DFT results

formula  space group  system  method  calculated largest gap near EF [eV]  calculated energy gap between occupied and unoccupied states [eV]
monoclinic BaP2O4H4  P2/c, monoclinic  neutral O monovacancy (V_{O}), 44 atoms per supercell  HSE06+D3(BJ)  4.876  4.876